DFT results

[vdW-DF-C09] As9S4Se2 in P-1, No. 2 (remark: doubtful: it includes the strain energy of another functional's geometry): E_mix (ref. As3Se2 and As3S2, both R-3m) = 5.321 meV/atom
[MACE-MPA-0 (machine-learned potential)] As9S5Se in Cm, No. 8 (remark: doubtful: it includes the strain energy of another functional's geometry): E_mix (ref. As3Se2 and As3S2, both R-3m) = -2.276 meV/atom